Computed values

Crystal, Case, Method, Remark, Result
the reaction Ni(CH2CHCH2)2* → Ni(CH2CHCH2)(CH2CHCH)* + H* on Ni-terminated δ-Ni2Si(100) (axes b < a < c) precovered with 22.9 Ni per nm², 1.05 nm² cell, rev-vdW-DF2, "this method missed its lab check on clean surfaces' barriers; close to its periodic image, so may depend on the cell's size; an adsorbed state may be short-lived; the program warned about an electronic state", activation barrier from the adsorbed reactant 0.40 eV
CH2C(a) → CHC(a) + H(a) on the Al-terminated (100) face of NiAl, -, r2SCAN+rVV10//rev-vdW-DF2, the same calculation in rev-vdW-DF2 missed its lab check, activation barrier from the adsorbed reactant 0.95 eV
decomposition step of surface-bound cyclic CH2CH2CH2CHCH to cyclic CH2CH2CHCHCH plus adsorbed H on Rh(100), -, RPBE//rev-vdW-DF2, -, activation barrier from the adsorbed reactant 0.39 eV; energy of the transition state relative to the gas-phase reactant 0.14 eV
reaction Al(N(CH3)2)3* → Al(N(CH3)2)2* + N(CH3)2* on Al-terminated RuAl(100) precovered with 3.1 N(CH3)2 per nm², slab area 1.61 × 10⁻¹⁴ cm² per cell, rev-vdW-DF2, "this method missed its lab check on clean surfaces' barriers; the layer rearranges into a higher form than its reference, and a lower one may exist; the search may have missed a lower arrangement of the layer", "activation barrier from the adsorbed reactant 0.84 eV; energy of the transition state less that on the clean surface, both relative to the gas 0.70 eV"
N transfer from adsorbed CH2N to the Ni/Si-terminated NiSi(010) surface (unit cell with b < a < c) to give CH2* and N*, -, optB88-vdW//rev-vdW-DF2, the same calculation in rev-vdW-DF2 missed its lab check, activation barrier from the adsorbed reactant 1.28 eV
the reaction Hf(NH)F* → HfF* + NH* on Hf/N-terminated HfN(100), -, optB88-vdW//rev-vdW-DF2, the same calculation in rev-vdW-DF2 missed its lab check; the saddle has no imaginary mode on a rigid slab, activation barrier from the adsorbed reactant 2.59 eV
the reaction Ir(EtCp)(cod)* → Ir(cyclo[CCH2CH2CHCHCH2CH2CH])(EtCp)* + H* on Ir(100), "cod: 1,5-cyclooctadiene", RPBE//rev-vdW-DF2, "the reactant is unbound in this method, so this means little", activation barrier from the adsorbed reactant 0.93 eV
reaction TiCp2* → Ti(cyclo[CCHCHCHCH])(Cp)* + H* on Si/Ti-terminated C54-TiSi2(131) (axes a < b < c), -, rev-vdW-DF2, "this method missed its lab check; an adsorbate's ring lies on the surface, and has nearly left its metal", activation barrier from the adsorbed reactant 0.88 eV
reaction MoH2Cp2* → MoH2(cyclo[CCHCHCHCH])(Cp)* + H* on Mo(110) precovered with 11.4 O per nm², slab area 1.75 × 10⁻¹⁴ cm² per cell, optB88-vdW//rev-vdW-DF2, "the same calculation in rev-vdW-DF2 missed its lab check on clean surfaces' barriers; an adsorbate's ring lies on the surface, and has nearly left its metal; the layer has a lower arrangement that the search missed; the barrier may be far too high, as the path may not begin at the reactant's lowest pose", activation barrier from the adsorbed reactant 1.04 eV
reaction N2H4* → 2 NH2* on Ru(0001) precovered with 2.9 tmm per nm², "1.02 nm² cell, tmm: trimethylenemethane", r2SCAN+rVV10//rev-vdW-DF2, the same calculation in rev-vdW-DF2 missed its lab check on clean surfaces' barriers, "activation barrier from the adsorbed reactant 0.45 eV; reverse activation barrier from the separately adsorbed products 2.27 eV; energy of the transition state less that on the clean surface, both relative to the gas 1.06 eV"
reaction SiH3Cl* → SiH2Cl* + H* on Si-terminated IrSi(011) (axes b < a < c) precovered with 4.4 PF3 per nm², slab area 1.57 × 10⁻¹⁴ cm² per cell, r2SCAN+rVV10//rev-vdW-DF2, the same calculation in rev-vdW-DF2 missed its lab check on clean surfaces' barriers, "activation barrier from the adsorbed reactant 0.05 eV; reverse activation barrier from the separately adsorbed products 1.08 eV; energy of the transition state less that on the clean surface, both relative to the gas 0.22 eV"
surface reaction SiH3N(CH3)2* ⟶ SiH2N(CH3)2* + H* over Si-terminated MnP-type RhSi (011) (b < a < c) bearing 12.6 Si per nm² of precoverage, slab area 1.58 × 10⁻¹⁴ cm² per cell, RPBE//rev-vdW-DF2, "the search may have missed a lower arrangement of the layer; the reactant is unbound in this method, so this means little", activation barrier from the adsorbed reactant 0.47 eV
reaction CO* → C* + O* on Si-terminated tetragonal WSi2(112) precovered with 9.6 CO per nm², slab area 1.24 × 10⁻¹⁴ cm² per cell, r2SCAN+rVV10//rev-vdW-DF2, the same calculation in rev-vdW-DF2 missed its lab check on clean surfaces' barriers; the surface itself rearranges; an adsorbed state may be short-lived; the layer has a lower arrangement that the search missed; the search may have missed a lower arrangement of the layer; may include a further rebuilding of the surface; the layer is metastable, activation barrier from the adsorbed reactant 0.93 eV
dissociation of adsorbed Cp into adsorbed cyclo[CCHCHCHCH] and an adsorbed H atom on the Al-terminated Ni2Al3(10-11) surface, -, rev-vdW-DF2, this method missed its lab check; a much lower path may exist, activation barrier from the adsorbed reactant 1.57 eV
bond cleavage in CHNH2* yielding NH2* and CH* on the Sc/Si-terminated (010) facet of ScSi (axes chosen so that c < a < b), -, rev-vdW-DF2, this method missed its lab check, activation barrier from the adsorbed reactant 0.57 eV
"cod release from surface-bound PtO(cod) on Pt(111), with both fragments remaining adsorbed", "cod: 1,5-cyclooctadiene", optB88-vdW//rev-vdW-DF2, the same calculation in rev-vdW-DF2 missed its lab check; a much lower path may exist; DFT didn't follow the whole path, activation barrier from the adsorbed reactant 1.77 eV